Relaxed structures from a DFT study of an N vacancy near the interface of pseudomorphic Al0.5Ga0.5N on GaN(0001)

They can include metastable forms and reference structures, such as a clean host or a free molecule. Learned potentials proposed many of the starting structures, and made any amorphous part.

A periodic cell (Al80Ga240N319, charge +1), relaxed in HSE06:
639
Lattice="12.7344 11.0283 0 -12.7344 11.0283 0 0 0 25.6158" pbc="T T T"
N 0.003 1.839 0.726
N -4.777 4.594 0.68
N -1.589 4.596 0.724
N 1.589 4.593 0.681
N 4.777 4.596 0.728
N -6.37 7.352 0.68
N -3.182 7.353 0.725
N -0.002 7.351 0.681
N 3.185 7.353 0.726
N 6.365 7.351 0.681
N -11.141 10.112 0.726
N -7.962 10.109 0.681
N -4.774 10.111 0.726
N -1.594 10.108 0.68
N 1.593 10.111 0.725
N 4.773 10.109 0.68
N 7.961 10.111 0.725
N 11.141 10.109 0.68
N -9.553 12.866 0.683
N -6.366 12.868 0.727
N -3.186 12.866 0.681
N 0.002 12.868 0.725
N 3.181 12.866 0.68
N 6.369 12.868 0.724
N 9.55 12.865 0.68
N -4.778 15.623 0.681
N -1.59 15.626 0.725
N 1.589 15.624 0.68
N 4.777 15.626 0.724
N -3.182 18.383 0.725
N -0.002 18.382 0.68
N 3.185 18.384 0.724
Ga -3.189 3.674 1.335
Ga 3.178 3.675 1.339
Ga -4.78 6.431 1.335
Ga -1.587 6.436 1.349
Ga 1.586 6.431 1.337
Ga -6.372 9.187 1.336
Ga -3.178 9.193 1.349
Ga -0.005 9.188 1.335
Ga 3.188 9.194 1.348
Ga 6.362 9.188 1.335
Ga 9.555 9.194 1.349
Ga -7.963 11.945 1.339
Ga -1.597 11.945 1.335
Ga 4.77 11.945 1.334
Ga 11.137 11.945 1.337
Ga 1.597 11.951 1.348
Ga 7.963 11.951 1.348
Ga -3.188 14.702 1.335
Ga 0.005 14.708 1.348
Ga 3.178 14.702 1.334
Ga 6.372 14.708 1.348
Ga -4.781 17.459 1.336
Ga -1.587 17.465 1.349
Ga 1.586 17.459 1.335
Ga 4.78 17.465 1.349
Ga -0.006 20.216 1.337
Ga 0.004 3.68 1.351
Ga 4.78 6.438 1.35
Ga -9.546 9.193 1.351
Ga -11.138 11.951 1.353
Ga -4.769 11.95 1.35
Ga -6.362 14.708 1.351
N -3.186 3.675 3.295
N 0.001 3.677 3.305
N 3.181 3.675 3.298
N -4.778 6.433 3.295
N -1.591 6.434 3.304
N 1.589 6.432 3.296
N 4.777 6.434 3.304
N -9.55 9.192 3.305
N -6.37 9.19 3.296
N -3.183 9.192 3.303
N -0.003 9.189 3.295
N 3.185 9.191 3.303
N 6.365 9.19 3.295
N 9.552 9.192 3.304
N -11.141 11.949 3.306
N -7.962 11.947 3.298
N -4.774 11.949 3.304
N -1.594 11.947 3.295
N 1.593 11.949 3.303
N 4.773 11.947 3.294
N 7.96 11.949 3.303
N 11.141 11.947 3.296
N -6.366 14.706 3.305
N -3.186 14.704 3.295
N 0.001 14.706 3.303
N 3.181 14.704 3.294
N 6.368 14.706 3.303
N -4.778 17.461 3.296
N -1.59 17.463 3.303
N 1.589 17.461 3.295
N 4.776 17.463 3.303
N -0.002 20.218 3.296
Ga -0.002 1.838 3.934
Ga -4.776 4.596 3.934
Ga -1.594 4.595 3.933
Ga 1.592 4.596 3.937
Ga 4.774 4.595 3.934
Ga -6.367 7.353 3.935
Ga -3.185 7.352 3.931
Ga 0 7.353 3.935
Ga 3.182 7.352 3.932
Ga 6.368 7.354 3.935
Ga -11.144 10.109 3.934
Ga -7.958 10.11 3.937
Ga -4.777 10.109 3.932
Ga -1.591 10.11 3.934
Ga 1.59 10.109 3.931
Ga 4.775 10.111 3.934
Ga 7.957 10.109 3.931
Ga 11.143 10.11 3.936
Ga -9.55 12.867 3.938
Ga -6.368 12.866 3.934
Ga -3.183 12.867 3.935
Ga -0.001 12.866 3.931
Ga 3.184 12.867 3.934
Ga 6.365 12.866 3.931
Ga 9.551 12.867 3.935
Ga -4.775 15.625 3.936
Ga -1.593 15.623 3.931
Ga 1.592 15.624 3.934
Ga 4.774 15.623 3.931
Ga -3.185 18.38 3.931
Ga 0 18.381 3.935
Ga 3.182 18.38 3.933
N -0.001 1.838 5.894
N -4.776 4.596 5.893
N -1.593 4.595 5.892
N 1.591 4.595 5.895
N 4.774 4.595 5.893
N -6.368 7.353 5.893
N -3.185 7.352 5.891
N -0.001 7.352 5.893
N 3.182 7.352 5.892
N 6.366 7.352 5.893
N -11.144 10.11 5.894
N -7.96 10.11 5.895
N -4.777 10.109 5.892
N -1.593 10.11 5.892
N 1.59 10.109 5.89
N 4.774 10.11 5.892
N 7.957 10.109 5.891
N 11.142 10.11 5.894
N -9.552 12.866 5.896
N -6.369 12.866 5.893
N -3.185 12.866 5.893
N -0.002 12.866 5.89
N 3.183 12.867 5.892
N 6.366 12.866 5.89
N 9.55 12.867 5.894
N -4.776 15.624 5.894
N -1.593 15.623 5.891
N 1.591 15.624 5.892
N 4.774 15.624 5.891
N -3.185 18.38 5.891
N -0.001 18.381 5.894
N 3.182 18.381 5.892
Ga -3.185 3.677 6.525
Ga -0.002 3.676 6.527
Ga 3.183 3.677 6.527
Ga -4.776 6.434 6.525
Ga -1.593 6.434 6.525
Ga 1.591 6.434 6.526
Ga 4.774 6.434 6.525
Ga -9.552 9.19 6.527
Ga -6.368 9.19 6.526
Ga -3.185 9.19 6.524
Ga -0.001 9.191 6.524
Ga 3.182 9.191 6.524
Ga 6.366 9.191 6.524
Ga 9.548 9.19 6.524
Ga -11.144 11.947 6.527
Ga -7.96 11.948 6.527
Ga -4.776 11.947 6.525
Ga -1.592 11.948 6.524
Ga 1.59 11.947 6.524
Ga 4.774 11.948 6.524
Ga 7.957 11.947 6.524
Ga 11.141 11.948 6.526
Ga -6.369 14.704 6.526
Ga -3.184 14.704 6.525
Ga -0.002 14.704 6.524
Ga 3.183 14.705 6.524
Ga 6.365 14.704 6.524
Ga -4.776 17.462 6.525
Ga -1.594 17.461 6.524
Ga 1.591 17.461 6.525
Ga 4.774 17.461 6.524
Ga -0.001 20.218 6.526
N -3.185 3.676 8.484
N -0.002 3.675 8.489
N 3.182 3.675 8.487
N -4.777 6.433 8.483
N -1.594 6.433 8.486
N 1.59 6.433 8.485
N 4.773 6.433 8.486
N -9.553 9.19 8.489
N -6.369 9.19 8.485
N -3.186 9.19 8.486
N -0.002 9.19 8.483
N 3.181 9.19 8.485
N 6.365 9.19 8.483
N 9.548 9.19 8.486
N -11.145 11.947 8.49
N -7.961 11.947 8.487
N -4.777 11.947 8.487
N -1.593 11.947 8.483
N 1.59 11.947 8.485
N 4.774 11.947 8.482
N 7.957 11.947 8.485
N 11.141 11.948 8.486
N -6.369 14.704 8.487
N -3.185 14.704 8.483
N -0.002 14.704 8.485
N 3.182 14.704 8.482
N 6.365 14.704 8.485
N -4.777 17.461 8.483
N -1.594 17.461 8.485
N 1.59 17.461 8.483
N 4.773 17.461 8.486
N -0.001 20.218 8.486
Ga -0.003 1.837 9.119
Ga -4.777 4.596 9.114
Ga -1.596 4.595 9.117
Ga 1.591 4.597 9.116
Ga 4.773 4.595 9.118
Ga -6.368 7.352 9.115
Ga -3.187 7.352 9.117
Ga -0.001 7.353 9.115
Ga 3.181 7.352 9.117
Ga 6.366 7.353 9.114
Ga -11.146 10.108 9.119
Ga -7.959 10.109 9.116
Ga -4.777 10.108 9.117
Ga -1.592 10.11 9.114
Ga 1.589 10.109 9.117
Ga 4.774 10.11 9.114
Ga 7.955 10.109 9.116
Ga 11.14 10.109 9.114
Ga -9.551 12.867 9.117
Ga -6.369 12.866 9.118
Ga -3.183 12.867 9.115
Ga -0.003 12.865 9.117
Ga 3.183 12.867 9.114
Ga 6.363 12.866 9.117
Ga 9.548 12.867 9.114
Ga -4.775 15.624 9.114
Ga -1.594 15.622 9.117
Ga 1.591 15.623 9.114
Ga 4.772 15.622 9.117
Ga -3.187 18.379 9.116
Ga -0.001 18.379 9.114
Ga 3.181 18.378 9.117
N -0.004 1.836 11.086
N -4.776 4.596 11.074
N -1.597 4.594 11.08
N 1.592 4.596 11.077
N 4.771 4.593 11.082
N -6.367 7.353 11.074
N -3.188 7.35 11.079
N 0 7.353 11.074
N 3.179 7.351 11.079
N 6.367 7.353 11.073
N -11.147 10.108 11.086
N -7.959 10.11 11.077
N -4.78 10.107 11.08
N -1.592 10.11 11.073
N 1.587 10.108 11.078
N 4.775 10.111 11.073
N 7.953 10.108 11.078
N 11.141 10.109 11.074
N -9.551 12.867 11.081
N -6.372 12.864 11.082
N -3.183 12.867 11.074
N -0.004 12.864 11.078
N 3.183 12.867 11.073
N 6.362 12.865 11.078
N 9.549 12.868 11.074
N -4.775 15.624 11.074
N -1.596 15.621 11.079
N 1.592 15.624 11.073
N 4.771 15.622 11.079
N -3.189 18.378 11.079
N 0 18.38 11.074
N 3.179 18.378 11.08
Ga -3.19 3.675 11.713
Ga -0.002 3.68 11.701
Ga 3.18 3.676 11.714
Ga -4.78 6.431 11.714
Ga -1.592 6.435 11.703
Ga 1.587 6.434 11.714
Ga 4.775 6.436 11.703
Ga -9.549 9.188 11.701
Ga -6.369 9.187 11.714
Ga -3.183 9.191 11.703
Ga -0.004 9.19 11.714
Ga 3.183 9.192 11.703
Ga 6.361 9.189 11.713
Ga 9.547 9.189 11.701
Ga -11.143 11.948 11.704
Ga -7.961 11.945 11.714
Ga -4.774 11.947 11.703
Ga -1.595 11.945 11.714
Ga 1.592 11.948 11.703
Ga 4.77 11.946 11.714
Ga 7.956 11.948 11.702
Ga 11.133 11.944 11.709
Ga -6.366 14.706 11.703
Ga -3.187 14.702 11.714
Ga 0 14.704 11.703
Ga 3.179 14.702 11.714
Ga 6.366 14.705 11.703
Ga -4.78 17.459 11.713
Ga -1.593 17.46 11.702
Ga 1.587 17.458 11.713
Ga 4.776 17.461 11.703
Ga -0.008 20.213 11.709
N -3.216 3.659 13.684
N 0.028 3.695 13.663
N 3.152 3.657 13.691
N -4.807 6.416 13.684
N 1.56 6.415 13.685
N -1.563 6.45 13.661
N 4.804 6.451 13.661
N -9.521 9.207 13.663
N -6.399 9.173 13.685
N -3.154 9.207 13.66
N -0.032 9.172 13.684
N 3.212 9.208 13.659
N 6.334 9.173 13.683
N 9.577 9.207 13.659
N -7.992 11.93 13.691
N -1.623 11.929 13.683
N 4.743 11.93 13.683
N 11.107 11.929 13.684
N -11.115 11.964 13.677
N -4.746 11.964 13.661
N 1.621 11.965 13.659
N 7.986 11.965 13.659
N -6.338 14.722 13.661
N -3.216 14.686 13.684
N 0.029 14.722 13.659
N 3.152 14.687 13.684
N 6.396 14.722 13.66
N -4.808 17.443 13.683
N 1.56 17.444 13.684
N -1.564 17.478 13.659
N 4.804 17.479 13.661
N -0.035 20.198 13.684
Ga -0.013 1.844 14.253
Al -4.78 4.595 14.262
Ga -1.595 4.599 14.275
Al 1.588 4.598 14.261
Ga 4.78 4.6 14.273
Al -6.369 7.35 14.263
Ga -3.183 7.354 14.276
Al -0.003 7.353 14.263
Ga 3.184 7.356 14.275
Al 6.365 7.353 14.262
Ga -11.145 10.096 14.253
Al -7.959 10.106 14.261
Ga -4.772 10.109 14.275
Al -1.594 10.109 14.263
Ga 1.592 10.111 14.276
Al 4.771 10.109 14.263
Ga 7.956 10.11 14.274
Al 11.133 10.105 14.258
Al -9.548 12.868 14.254
Ga -6.361 12.869 14.273
Al -3.184 12.865 14.262
Ga 0.001 12.867 14.276
Al 3.18 12.865 14.263
Ga 6.365 12.868 14.276
Al 9.541 12.867 14.26
Al -4.776 15.623 14.262
Ga -1.591 15.623 14.275
Al 1.589 15.621 14.262
Ga 4.776 15.623 14.276
Ga -3.184 18.38 14.274
Al -0.005 18.374 14.26
Ga 3.185 18.377 14.275
N 0.021 1.851 16.24
N -4.809 4.576 16.16
N -1.561 4.607 16.238
N 1.558 4.574 16.162
N 4.802 4.61 16.237
N -6.401 7.334 16.161
N -0.034 7.332 16.161
N 6.333 7.333 16.16
N -3.155 7.367 16.237
N 3.211 7.368 16.236
N -11.122 10.123 16.24
N -7.994 10.091 16.162
N -4.748 10.125 16.236
N -1.625 10.09 16.16
N 1.619 10.126 16.236
N 4.741 10.091 16.16
N 7.984 10.126 16.235
N 11.105 10.089 16.157
N -9.591 12.843 16.181
N -3.217 12.848 16.16
N 3.149 12.849 16.16
N 9.516 12.847 16.159
N -6.341 12.882 16.238
N 0.028 12.883 16.236
N 6.394 12.884 16.236
N -4.809 15.604 16.16
N -1.564 15.64 16.235
N 1.558 15.606 16.16
N 4.802 15.643 16.237
N -3.157 18.396 16.235
N -0.035 18.362 16.159
N 3.209 18.402 16.238
Al -11.156 11.941 16.663
Ga -3.197 3.672 16.801
Al 0.005 3.683 16.796
Ga 3.174 3.685 16.795
Ga -4.785 6.428 16.803
Al -1.587 6.435 16.798
Ga 1.581 6.433 16.802
Al 4.78 6.44 16.796
Al -9.543 9.192 16.796
Ga -6.373 9.182 16.802
Al -3.177 9.192 16.799
Ga -0.01 9.186 16.803
Al 3.187 9.195 16.799
Ga 6.354 9.186 16.802
Al 9.547 9.19 16.796
Ga -7.957 11.935 16.795
Al -4.766 11.949 16.796
Ga -1.6 11.942 16.803
Ga 4.763 11.943 16.803
Ga 11.115 11.933 16.797
Al 1.596 11.951 16.799
Al 7.958 11.95 16.798
Al -6.36 14.709 16.797
Ga -3.192 14.699 16.803
Al 0.004 14.707 16.799
Ga 3.173 14.699 16.803
Al 6.37 14.708 16.799
Ga -4.787 17.456 16.802
Al -1.591 17.462 16.798
Ga 1.581 17.454 16.802
Al 4.779 17.465 16.798
Ga -0.027 20.204 16.797
N 0.051 3.667 18.692
N -1.553 6.442 18.694
N 4.808 6.455 18.692
N -9.534 9.241 18.692
N -3.149 9.207 18.694
N 3.216 9.209 18.694
N 9.582 9.211 18.691
N -4.739 11.965 18.692
N 1.626 11.968 18.694
N 7.995 11.968 18.693
N -6.333 14.724 18.694
N 0.034 14.726 18.694
N 6.4 14.727 18.694
N -1.558 17.486 18.693
N 4.803 17.492 18.694
N -3.214 3.656 18.762
N 3.152 3.655 18.759
N -4.809 6.416 18.763
N 1.56 6.408 18.762
N -6.405 9.176 18.762
N -0.032 9.169 18.763
N 6.334 9.173 18.762
N -7.993 11.931 18.759
N -1.623 11.928 18.763
N 4.743 11.93 18.763
N 11.117 11.924 18.757
N -3.215 14.687 18.763
N 3.151 14.689 18.763
N -4.808 17.444 18.762
N 1.558 17.448 18.762
N -0.034 20.21 18.757
Ga 0.008 1.819 19.33
Al -4.783 4.593 19.332
Ga -1.586 4.593 19.335
Al 1.585 4.594 19.337
Ga 4.801 4.618 19.337
Al -0.005 7.348 19.333
Al -6.374 7.35 19.333
Ga -3.174 7.354 19.333
Ga 3.19 7.361 19.334
Al 6.363 7.353 19.332
Ga -11.155 10.127 19.33
Al -7.964 10.105 19.337
Ga -4.764 10.111 19.334
Al -1.597 10.105 19.332
Ga 1.599 10.115 19.333
Al 4.768 10.108 19.332
Ga 7.963 10.115 19.333
Al 11.127 10.102 19.333
Ga -6.334 12.878 19.337
Al -3.184 12.864 19.332
Ga 0.009 12.872 19.333
Al 3.177 12.864 19.332
Ga 6.373 12.873 19.333
Al 9.54 12.866 19.333
Al -4.776 15.623 19.333
Ga -1.582 15.629 19.333
Al 1.586 15.62 19.332
Ga 4.781 15.631 19.333
Ga -3.178 18.385 19.333
Al -0.007 18.374 19.333
Ga 3.184 18.388 19.335
Al -9.447 12.927 19.377
N -4.809 4.575 21.223
N 1.559 4.575 21.224
N -6.402 7.334 21.224
N -0.034 7.331 21.224
N 6.332 7.332 21.224
N -7.993 10.092 21.224
N -1.627 10.089 21.224
N 4.74 10.09 21.224
N 11.106 10.089 21.221
N -9.586 12.847 21.223
N -3.219 12.847 21.224
N 3.148 12.848 21.224
N 9.519 12.845 21.222
N -4.811 15.603 21.224
N 1.557 15.607 21.224
N -0.035 18.366 21.222
N 0.041 1.849 21.28
N -1.557 4.609 21.291
N 4.805 4.612 21.293
N -3.152 7.368 21.293
N 3.214 7.37 21.294
N -11.113 10.14 21.28
N -4.745 10.127 21.294
N 1.622 10.127 21.294
N 7.989 10.128 21.293
N -6.337 12.884 21.293
N 0.03 12.886 21.294
N 6.398 12.886 21.293
N -1.561 15.643 21.293
N 4.805 15.645 21.293
N -3.154 18.399 21.293
N 3.212 18.405 21.291
Ga -3.195 3.671 21.865
Al 0.008 3.683 21.864
Ga 3.173 3.688 21.878
Ga -4.785 6.427 21.864
Al -1.585 6.436 21.865
Ga 1.581 6.433 21.867
Al 4.781 6.441 21.868
Al -9.542 9.195 21.864
Ga -6.373 9.182 21.866
Al -3.176 9.193 21.865
Ga -0.01 9.186 21.864
Al 3.188 9.196 21.866
Ga 6.355 9.186 21.864
Al 9.552 9.193 21.866
Ga -7.955 11.933 21.878
Al -4.765 11.949 21.868
Ga -1.6 11.942 21.864
Ga 4.765 11.943 21.863
Ga 11.127 11.937 21.865
Al -11.137 11.951 21.872
Al 1.597 11.952 21.865
Al 7.963 11.951 21.865
Al -6.358 14.71 21.869
Ga -3.192 14.699 21.865
Al 0.006 14.708 21.865
Ga 3.173 14.7 21.863
Al 6.372 14.709 21.864
Ga -4.786 17.457 21.865
Al -1.588 17.465 21.865
Ga 1.581 17.456 21.865
Al 4.781 17.466 21.865
Ga -0.017 20.212 21.865
N -3.217 3.657 23.82
N 0.037 3.694 23.755
N 3.151 3.656 23.824
N -4.81 6.415 23.821
N 1.558 6.413 23.822
N -1.556 6.452 23.758
N 4.811 6.453 23.76
N -9.518 9.215 23.755
N -6.402 9.172 23.821
N -3.149 9.211 23.759
N -0.034 9.17 23.821
N 3.219 9.211 23.759
N 6.334 9.171 23.821
N 9.587 9.212 23.759
N -7.993 11.93 23.824
N -1.626 11.928 23.821
N 4.742 11.929 23.821
N 11.112 11.93 23.817
N -11.105 11.97 23.758
N -4.741 11.969 23.76
N 1.627 11.968 23.759
N 7.996 11.969 23.758
N -6.332 14.725 23.76
N -3.217 14.686 23.821
N 0.035 14.726 23.759
N 3.15 14.686 23.821
N 6.402 14.726 23.758
N -4.809 17.443 23.822
N 1.558 17.444 23.82
N -1.556 17.484 23.758
N 4.809 17.485 23.758
N -0.031 20.203 23.818
Ga 0.006 1.842 24.395
Al -4.78 4.594 24.398
Ga -1.587 4.599 24.391
Al 1.587 4.595 24.402
Ga 4.784 4.601 24.396
Al -6.371 7.35 24.399
Ga -3.178 7.356 24.39
Al -0.004 7.351 24.399
Ga 3.189 7.357 24.392
Al 6.364 7.352 24.4
Ga -11.137 10.113 24.395
Al -7.963 10.106 24.402
Ga -4.769 10.113 24.392
Al -1.595 10.108 24.398
Ga 1.597 10.114 24.39
Al 4.771 10.108 24.398
Ga 7.964 10.114 24.39
Al 11.138 10.108 24.4
Al -9.553 12.865 24.406
Ga -6.358 12.872 24.396
Al -3.186 12.865 24.399
Ga 0.006 12.87 24.39
Al 3.18 12.865 24.398
Ga 6.372 12.871 24.389
Al 9.546 12.865 24.399
Al -4.777 15.623 24.4
Ga -1.585 15.628 24.39
Al 1.588 15.622 24.398
Ga 4.78 15.628 24.389
Ga -3.178 18.385 24.391
Al -0.003 18.379 24.399
Ga 3.189 18.384 24.391
